First-principles data

compound	space group	functional	result
ordered Ge0.75Sn0.25S0.5Se0.5	No. 65	PBEsol	lowest optical phonon at the zone centre (negative if imaginary) -132.0 cm⁻¹
ordered Zr0.25Ti0.75Zn	No. 99	PBEsol	lowest optical phonon at the zone centre (negative if imaginary) 99.10 cm⁻¹; resistivity from phonons at 300 K (in the basal plane) 31.07 μΩ cm; resistivity from phonons at 300 K (along c) 60.74 μΩ cm; electrons' mean free path at 300 K 4.180 nm